InGaZnO4 quenched into the amorphous state at 3 K ps⁻¹, Ga atom (neighbours O at 1.82, 1.86, 1.86 and 1.96 Å; nearest metal In at 3.01 Å; 2.01 Å from the defect) at an O vacancy (charge +1; the missing O was bonded to 1 In, 1 Ga and 2 Zn; nearest metals In at 1.7 Å, Ga at 2.0 Å, Zn at 2.3 Å, Zn at 2.6 Å and Ga at 3.5 Å)
functional: LAK on r2SCAN geometries
remark: a learned potential made the glass; this form is never the stable one in HSE06
atomic s spin population ρ_s in the PAW sphere: -0.003 electrons
p spin population ρ_p inside the atom's PAW sphere: -0.003 electrons
n_d↑ − n_d↓ in the atom's PAW sphere: 0.004 electrons